Computed values

Calculations on PbNa2SiSe4 in I-42m, no. 121 with rVV10 (remark: doubtful) yield a hole mass (harmonic mean over directions) of 1.228 m_e.

Calculations on TaSrSbO6 in P312, no. 149 with DFT-r2SCAN (remark: doubtful) yield a hole mass (harmonic mean over directions) of 6.329 m_e.